Computed values

1. Ni3Be2ZnGe [Cmcm], partner: GaN(10-10): r²SCAN r²SCAN work of adhesion W$_{ad}$ with GaN(10−10) 1.85 J/m^2
2. HfIn$_2$Rh$_2$Ru [P4mm], partner: GaN(10-10): r²SCAN r²SCAN work of adhesion W$_{ad}$ with GaN(10−10) 2.14 J/m^2, W$_{ad}$/W$_{coh}$ on GaN(10−10) (r2SCAN) 0.51
3. HfIn$_2$PtRu$_2$ [P4/mmm], partner: GaN(10-10): r²SCAN r²SCAN work of adhesion W$_{ad}$ with GaN(10−10) 2.00 J/m^2, W$_{ad}$/W$_{coh}$ on GaN(10−10) (r2SCAN) 0.61
4. Ni2BeZn [P4/mmm], partner: GaN(10-10): r²SCAN r²SCAN work of adhesion W$_{ad}$ with GaN(10−10) 1.79 J/m^2, W$_{ad}$/W$_{coh}$ on GaN(10−10) (r2SCAN) 0.41